Crystal	Symmetry	System	Functional	Remark	Result
wurtzite gallium mononitride	#186	substitutional sulfur impurity at the nitrogen site neighboring a gallium vacancy, charge -1, C1 but nearly Cs symmetry, local vibrational mode: the 3rd highest of 4, in a phonon gap	DFT-r2SCAN	-	vibration angle of the defect's S atom with respect to the c-axis 53 deg
4H-SiC	P63mc	Si on C's site next to Si on C's site, 4H polytype, charge 0, Cs symmetry, local vibrational mode: the 4th highest of 5, in a phonon gap	DFT-r2SCAN	-	vibration angle of the defect's Si atom with respect to the c-axis 28 deg
B4 zinc monoxide	-	substitutional copper impurity at the zinc site neighboring an interstitial lithium atom, charge 0, Cs symmetry, local vibrational mode: the 4th highest of 7	DFT-r2SCAN	may lie within the host's longitudinal optical band	vibration angle of the defect's Li atom with respect to the c-axis 1 deg